Computed values

Q: What does HSE06 ΔSCF on r²SCAN geometries give for a Ga atom (neighbours O at 1.81, 1.82, 1.84 and 1.90 Å; nearest metal Ga at 3.08 Å) in low-density a-InGaZnO4 (ρ = 4.75 g/cm³) (defect-free, quenched sample 8) (remark: not checked against measurements; a learned potential made the glass)?
A: The Ga 2p core-level shift (CLS) from the mean Ga binding energy in the pristine film is -0.44 eV.

Q: What does r²SCAN+rVV10 give for SiMe3(NHSiMe3) adsorbed on amorphous SiO2 with 4.1 F per nm² (coverage 0.69 per nm², intact) (remark: not checked against measurements; one small patch, and a learned potential made the glass; the surface is metastable, as it has a lower form)?
A: The adsorption energy, negative when adsorption is favourable is -0.73 eV.

Task: estimate the HSE06-D3//r²SCAN+rVV10 result for SiMe3Cl adsorbed on amorphous HfO2 with 6.7 OH per nm² (coverage 0.84 per nm², intact) (remark: not checked against measurements; one small patch, and a learned potential made the glass).
Answer: adsorption energy, negative when adsorption is favourable -1.03 eV